DFT results

compound	symmetry	system	functional	remark	result
In2GaP3	P3m1	Pb_In center (site 2 of 2), substituted fraction x = 1/8	PW91	doubtful: it includes the strain energy of another functional's geometry	substitution energy E_sub 1.44 eV
Mg2ZnO3 (001) surface	I4/mmm	film 19.0 angstroms in thickness	GGA-PBE	-	ionization potential 4.40 eV
WB4	Immm	neutral Va_B center, simulation box of 40 atoms	GGA-PBEsol	-	N(E) within ~0.4 eV of E_F 0.175 states/eV per atom
Bi2Se3 (100) surface	Pnma	film 17.5 angstroms in thickness	r²SCAN	-	E_vac − E_CBM 4.23 eV